First-principles data

## amorphous HfO₂ surface bearing 6.7 OH groups per nm², tetrakis(ethylmethylamido)hafnium adsorbed on a full inhibitor layer of acetylacetone (enol) (bound by Hacac + OH* → C5H7O2* + H2O; 3.3 per nm²), less one molecule per cell,, at a gas pressure of 10 Pa, in a 1.19 nm² simulation cell
transition-state theory on r2SCAN+rVV10 results
remark: not checked against measurements; crowded by its periodic images; one patch of a glass that a learned potential made; with estimated vibrations
log10(θ) at adsorption-desorption equilibrium for the intact molecule, 250 °C, reactions ignored: -8.1

## bare Ru(0001), tricarbonyl(1,3-cyclohexadiene)ruthenium adsorbed on a full inhibitor layer of aniline (bound by aniline → C6H6N* + ½ H2; 1.9 per nm²), 1.57 nm² cell, gas at 10 Pa
transition-state theory on r2SCAN+rVV10 results
remark: not checked against measurements; with estimated vibrations
log10(θ) at adsorption-desorption equilibrium for the intact molecule, 250 °C, reactions ignored: -6.1

## methyl-functionalized amorphous SiO₂ (model of SiOCH) with 2.8 Si-CH₃/nm² and 1.4 OH/nm², bis(ethylcyclopentadienyl)ruthenium adsorbed on a full inhibitor layer of (tert-butyl)(dimethylamino)dimethylsilane (bound by SiMe2(tBu)(NMe2) + H* → SiC6H15* + C2H7N; 0.7 per nm²), at a gas pressure of 10 Pa, in a 1.45 nm² simulation cell
transition-state theory on rev-vdW-DF2//r2SCAN+rVV10 results
remark: not checked against measurements; one patch of a glass that a learned potential made; the slab may have a lower form; with estimated vibrations
log10(θ) at adsorption-desorption equilibrium for the intact molecule, 250 °C, reactions ignored: -7.9

## W (110), bare, tetrakis(dimethylamido)hafnium adsorbed on a full inhibitor layer of benzenethiol (bound by PhSH → C6H5* + S* + ½ H2; 2.0 per nm²), at a gas pressure of 10 Pa, in a 1.48 nm² simulation cell
transition-state theory on optB88-vdW//r2SCAN+rVV10 results
remark: not checked against measurements; with estimated vibrations
log10(θ) at adsorption-desorption equilibrium for the intact molecule, 250 °C, reactions ignored: -5.3

## amorphous Al₂O₃ surface bearing 7.2 OH groups per nm², isopropoxodimethylaluminium adsorbed on a full inhibitor layer of acetic acid (bound by AcOH + OH* → C2H3O2* + H2O; 5.4 per nm²), at a gas pressure of 10 Pa, in a 1.11 nm² simulation cell
transition-state theory on ωB97M-V//r2SCAN+rVV10 results
remark: not checked against measurements; one patch of a glass that a learned potential made; the reference layer relaxed to a lower form; the slab has a lower form; with estimated vibrations
log10(θ) at adsorption-desorption equilibrium for the intact molecule, 250 °C, reactions ignored: -4.4

## Cu (111), bare, RuO4 adsorbed on a full inhibitor layer of butanethiol (bound by BuSH → C4H9S* + ½ H2; 6.1 per nm²), at a gas pressure of 10 Pa, in a 1.48 nm² simulation cell
transition-state theory on optB88-vdW//r2SCAN+rVV10 results
remark: not checked against measurements; the adsorbed precursor is ionized, so this holds only at about one per cell; with estimated vibrations
log10(θ) at adsorption-desorption equilibrium for the intact molecule, 250 °C, reactions ignored: -3.2

## amorphous Ta2O5 with 4.7 OH per nm², methoxo(methyl)bis(methylcyclopentadienyl)hafnium adsorbed, 1.27 nm² cell, gas at 10 Pa
transition-state theory on optB88-vdW//r2SCAN+rVV10 results
remark: not checked against measurements; one patch of a glass that a learned potential made; the adsorbed molecule has a nearly broken bond; the slab has a lower form
log10(θ) at adsorption-desorption equilibrium for the intact molecule, 250 °C, reactions ignored: -0.1

## OH-covered Cu₂O(100) (5.6 bridging OH per nm²), a model for native Cu oxide, H2 adsorbed on a full inhibitor layer of acetylacetone (enol) (bound by Hacac + OH* → C5H7O2* + H2O; 2.8 per nm²), at a gas pressure of 10 Pa, in a 1.43 nm² simulation cell
transition-state theory on rev-vdW-DF2//r2SCAN+rVV10 results
remark: r2SCAN+rVV10 missed its lab check on layers' densities and losses
log10(θ) at adsorption-desorption equilibrium for the intact molecule, 250 °C, reactions ignored: -7.4

## a-Si₃N₄ surface bearing 4.3 NH₂ groups and 4.3 NH groups per nm², tricarbonyl(cycloheptatriene)molybdenum adsorbed on a full inhibitor layer of acetic acid (bound by AcOH + NH2* → C2H3O2* + NH3; 4.3 per nm²), at a gas pressure of 10 Pa, in a 1.16 nm² simulation cell
transition-state theory on r2SCAN+rVV10 results
remark: not checked against measurements; one patch of a glass that a learned potential made; the slab has a lower form; with estimated vibrations
log10(θ) at adsorption-desorption equilibrium for the intact molecule, 250 °C, reactions ignored: -6.4

## clean TiN(100), tetrakis(dimethylamido)hafnium adsorbed on a full inhibitor layer of acetic acid (bound by AcOH → C2H3O2* + ½ H2; 5.6 per nm²), less one molecule per cell,, at a gas pressure of 10 Pa, in a 1.78 nm² simulation cell
transition-state theory on rev-vdW-DF2//r2SCAN+rVV10 results
remark: not checked against measurements; its electronic state is in doubt; with estimated vibrations
log10(θ) at adsorption-desorption equilibrium for the intact molecule, 250 °C, reactions ignored: -6.8

## bare Pt(111), butanal adsorbed, 1.07 nm² cell, gas at 10 Pa
transition-state theory on r2SCAN+rVV10 results
remark: its electronic state is in doubt
log10(θ) at adsorption-desorption equilibrium for the intact molecule, 250 °C, reactions ignored: -5.2